Q: What does r2SCAN+rVV10 give for AlP (100) deposited on TaVO5 (100)?
A: The W_sep is 0.99 J/m^2.

Task: estimate the r2SCAN with spin–orbit coupling result for Ni6IrZn in P4/mmm.
Answer: orbital moment per Ir atom (M ∥ c) 0.135 μB and orbital magnetic moment of iridium with spins along the a axis 0.165 μB

Q: What does HSE give for P(Si) in stannite HgCu2SiTe4 in I-42m?
A: The (0/+) defect level below the bottom of the conduction band is 0.29 eV.

Task: estimate the r2SCAN with HSE06 band edges result for Cl(O) in anatase (titanium dioxide) (in the growth that favours it most) (remark: further charges may be stable).
Answer: formation energy at the VBM for charge state +1 -1.75 eV

Task: estimate the HSE06 with spin–orbit coupling result for holes in orthorhombic silver nitrate.
Answer: thermoelectric power at 300 K and a carrier density of 1e+21 cm⁻³ 71 μV/K

Task: estimate the r2SCAN with spin–orbit coupling result for holes in HfGeTe in P4/nmm (remark: The undoped crystal's own electrons and holes change the coefficient by 10 μV/K or more up to 10²¹ per cm³ at 300 K, up to 10²¹ at 600 K and up to 10²¹ at 900 K, and the second set's often at heavier doping and lower temperature too. Those values, of which some even have their sign reversed, hang on the overlap, and on giving electrons and holes the same relaxation time. r2SCAN can close a real gap. HSE06 gives these bands no gap).
Answer: thermoelectric power at 600 K and a carrier density of 1e+18 cm⁻³ 1 μV/K, thermoelectric power at 600 K and a carrier density of 1e+19 cm⁻³ 1 μV/K, thermoelectric power at 600 K and a carrier density of 1e+20 cm⁻³ 1 μV/K and thermoelectric power at 600 K and a carrier density of 1e+21 cm⁻³ 1 μV/K

Q: What does r²SCAN give for sodium selenite in P2_1/c?
A: The polaronic electron mass is 5.8 m0.

Q: What does r2SCAN with HSE06 band edges give for a vanadium dopant on a Bi site in Bi6SeO12 in R-3 (in equilibrium with the phases into which the crystal would decompose) (remark: further charges may be stable)?
A: The defect formation energy at mid-gap is 0.07 eV.

Task: estimate the r2SCAN+rVV10 with HSE06 band edges result for I-42m Cu2HgSiTe4(001) on Fm-3m PbSe(100) (remark: this method missed its lab check).
Answer: VBO (Cu2HgSiTe4 − PbSe) 0.22 eV and CBO (Cu2HgSiTe4 − PbSe) 0.69 eV

Q: What does HSE give for Sr on La's site next to Sr on La's site in rhombohedral LaAlO3 in R-3c (remark: shallow levels aren't counted)?
A: The lower limit of the stable charge-state range is -2 e.

Task: estimate the r2SCAN+rVV10 result for Au-197 Mossbauer data on AuPd3Te6 in R3.
Answer: gold quadrupole splitting Δ 0.42 mm/s, V_zz(Au) 3.95 ×10²¹ V/m² and gold electric field gradient (EFG) asymmetry parameter 0.00

Task: estimate the r2SCAN+rVV10 result for AlCuCaBa in R3m.
Answer: size of the Ca NMR quadrupolar coupling C_Q 0.794 MHz and highest nuclear quadrupole resonance frequency of calcium 0.170 MHz

Q: What does r2SCAN+U give for FeMnBiSrO6 in R3?
A: The root mean square atomic displacement (Fe, ∥ c, 298 K) is 0.065 Å, the r.m.s. amplitude of thermal vibration of Fe transverse to the c-axis at T = 298 K is 0.064 Å, the root mean square atomic displacement (O, ∥ c, 298 K) is 0.082 Å and the r.m.s. amplitude of thermal vibration of O transverse to the c-axis at T = 298 K is 0.082 Å.

Task: estimate the r²SCAN result for ZnAuRhSc in I-4m2.
Answer: V_zz(Au) 14.6 ×10²¹ V/m², gold electric field gradient (EFG) asymmetry parameter 0.00, size of the Au NMR quadrupolar coupling C_Q 193 MHz and highest nuclear quadrupole resonance frequency of gold 96.5 MHz

Task: estimate the r2SCAN with spin–orbit coupling result for Fe8Ta3Ti in R3m.
Answer: magnetocrystalline anisotropy constant -4.12 MJ/m³ and magnetic anisotropy ΔE -0.52 meV per magnetic atom

Q: What does r²SCAN give for CuIr2La2 in C2/c?
A: The size of the Ir NMR quadrupolar coupling C_Q is 754 MHz and the highest nuclear quadrupole resonance frequency of iridium is 417 MHz.